First-principles data

beta-Si₃N₄, relaxed from P63 by PBE0@PBE -> computed minimum direct energy gap 6.745 eV [observed: Si3N4 (c (cubic), Fd-3m): band gap 4.8 eV]
Sr2TiSnO6 (space group P4/mmm) by PBE -> computed minimum direct energy gap 2.326 eV
InLiSe₂ (space group P-4m2) by PBEsol0 -> computed minimum direct energy gap 2.585 eV [observed: InLiSe2 (Pna21): band gap 2.86 eV]
GeSi₂N₄ (space group Pm), under an applied pressure of 15 GPa by PBE -> computed minimum direct energy gap 4.176 eV
Zr₃GeO₈ (space group I-42m), (001) biaxial strain, ε_∥ = +2.4%, ε_⊥ = 0 by HSE06@PBE -> computed minimum direct energy gap 5.945 eV
Bi₂Se₂Te, 2D sheet, under an in-plane biaxial strain of -0.75% by HSE06@PBE -> computed minimum direct energy gap 1.772 eV
NbLuO₄ (space group P-4m2) by GW (G₀W₀@PBE) (remark: doubtful: the step to a band edge, which was taken from another method's bands, may not hold here) -> computed minimum direct energy gap 1.670 eV
ordered Na₃.₅Li₀.₅B₂O₅ (space group P1), (001) in-plane biaxial strain of -2% by HSE06@PBE -> computed minimum direct energy gap 5.527 eV
ordered ZnSnP₁.₅As₀.₅ (space group C2), (010) in-plane biaxial strain of +2% by GLLB-SC -> computed minimum direct energy gap 1.032 eV
Sr2CaTi2O7 (space group I4mm), -0.75% uniaxial strain along [001] by r²SCAN -> computed minimum direct energy gap 2.601 eV
CsRbSnF6 (space group P3m1) by HSE06 -> computed minimum direct energy gap 7.846 eV
rhombohedral BaTiO3 (space group R3m), +1.5% uniaxial strain along [0001] by revPBE -> computed minimum direct energy gap 2.745 eV [observed: unstrained BaTiO3 (tetragonal, P4mm): smallest direct gap 3.05 eV (single crystal, 298 K, from k^2 extrapolation, optical absorption edge)]